DFT results

r2SCAN+U run on VB2O4 (space group C2/c) finished: volumetric mass density = 4.04 g/cc, energy relative to the most stable decomposition products = -21 meV/atom
r2SCAN+rVV10 run on Sc3AsSe6 (space group C2/c, #15) finished: volumetric mass density = 4.68 g/cc, energy relative to the most stable decomposition products = 25 meV/atom, cohesive energy per atom = 4.68 eV per atom
r2SCAN run on HfFeCu2 (space group Pmmn, #59) finished: volumetric mass density = 10.81 g/cc, energy relative to the most stable decomposition products = 180 meV/atom, cohesive energy per atom = 4.72 eV per atom, DOS at E_F = 0.52 per eV per atom
r2SCAN run on Ca2CuFeO3S (space group P4/nmm, #129) finished: volumetric mass density = 4.30 g/cc, energy relative to the most stable decomposition products = 15 meV/atom, cohesive energy per atom = 5.14 eV per atom
r2SCAN run on BaYGe2 (space group Cmcm) finished: volumetric mass density = 5.48 g/cc, energy relative to the most stable decomposition products = 38 meV/atom, cohesive energy per atom = 4.29 eV per atom, DOS at E_F = 0.35 per eV per atom
r2SCAN run on TaReB (space group P-62m) finished: volumetric mass density = 16.70 g/cc, energy relative to the most stable decomposition products = 33 meV/atom, cohesive energy per atom = 7.84 eV per atom, DOS at E_F = 0.22 per eV per atom
r2SCAN+rVV10 run on FeGeS2 (space group Pnma) finished: volumetric mass density = 3.97 g/cc, energy relative to the most stable decomposition products = 150 meV/atom, cohesive energy per atom = 4.07 eV per atom
r2SCAN+U run on InV3O8 (space group C2) finished: volumetric mass density = 4.31 g/cc, energy relative to the most stable decomposition products = 12 meV/atom
r2SCAN run on Zr4Ta2Mn7 (space group R-3m) finished: volumetric mass density = 8.44 g/cc, energy relative to the most stable decomposition products = 36 meV/atom, cohesive energy per atom = 4.82 eV per atom, DOS at E_F = 0.64 per eV per atom
r2SCAN run on MgBe2N2 (space group P-3m1, #164) finished: volumetric mass density = 3.09 g/cc, energy relative to the most stable decomposition products = -93 meV/atom, cohesive energy per atom = 4.99 eV per atom
r2SCAN+rVV10 run on Mg2Ti2Se5 (space group P21/m, #11) finished: volumetric mass density = 4.87 g/cc, energy relative to the most stable decomposition products = 66 meV/atom, cohesive energy per atom = 4.35 eV per atom
r2SCAN run on Al2Ge (space group P-4m2, #115) finished: volumetric mass density = 3.11 g/cc, energy relative to the most stable decomposition products = 214 meV/atom, cohesive energy per atom = 3.47 eV per atom, DOS at E_F = 0.49 per eV per atom